We ran ωB97X-D3(BJ) on gaseous Pt(MeCp)Me2⁺ (singlet, cation of: dimethyl(methylcyclopentadienyl)platinum) and found that its zero-point energy is 5.086 eV.

When gaseous RuMeCl3⁻ (doublet, anion of: trichloro(methyl)ruthenium) is calculated with ωB97X-D3(BJ) (remark: a ground state's spin is unsure), the zero-point energy is 1.070 eV, the lowest harmonic wavenumber is 79 cm-1 and the highest harmonic wavenumber is 3139 cm-1.

When gaseous Au(CO)⁺ (singlet, cation of: carbonylgold) is calculated with ωB97X-D3(BJ), the zero-point energy is 0.207 eV.

We ran ωB97X-D3(BJ) on gaseous SiFCl3 (name: trichlorofluorosilane) and found that its zero-point energy is 0.238 eV, its lowest harmonic wavenumber is 162 cm-1 and its highest harmonic wavenumber is 944 cm-1.